DFT results

## a Ta vacancy in a stack of amorphous SiO2 between TaN(001) electrodes with 4.0 more O per nm², in the electrode's outer plane at interface 1, at a site bonded to 5 N + 1 O, 8.0×10¹³ per cm²
HSE06 hybrid DFT results
remark: one site in one model; includes another atom's leaving its site; a hybrid's energy for a metal is a doubtful reference; not checked against measurements
formation energy at the electrode's Fermi level (against bcc Ta): -0.06 eV

## alpha-quartz SiO2 (P3_221, #154), As_Si–S_O pair, charge 0, spin 1/2, about C1 symmetry, nucleus: O with 1 Si at 1.63 Å and 1 As at 1.75 Å, 3.2 Å from the atom with the most spin
r2SCAN on HSE06 geometries results
remark: in a test radical the isotropic part was over 25% off the all-electron value
a_iso(¹⁷O): -26.7 MHz
anisotropic ¹⁷O hyperfine coupling constant b (A∥ = a + 2b): -5.20 MHz

## wurtzite AlN (P6_3mc, #186), Be_Al–Ga_Al pair, charge -1, atom: N with 1 Be at 1.82 Å, 2 Al at 1.86 Å and 1 Ga at 1.93 Å, 1.8 Å from the defect
r2SCAN ΔSCF results
remark: such values missed their lab check
N 1s BE shift vs. pristine crystal: -0.87 eV
initial-state contribution to the N 1s core-level shift relative to the perfect crystal: -0.66 eV
core-hole screening component of the nitrogen 1s XPS chemical shift vs. the defect-free crystal: -0.21 eV

## N dangling bond backed by three Ga, with the N replaced by Se, near the Al2O3/GaN(0001) interface, depth 1.2 Å in the GaN, N-polar (000-1) face against Al2O3, interface 2
HSE06 hybrid DFT results
remark: one site in one model
net spin moment, q = 0: 0.00 μ_B
distance from the Se atom to its nearest bonded neighbor, Ga, in the 0 charge state: 2.365 Å
IAO charge of the Se atom, charge state 0: -0.07 e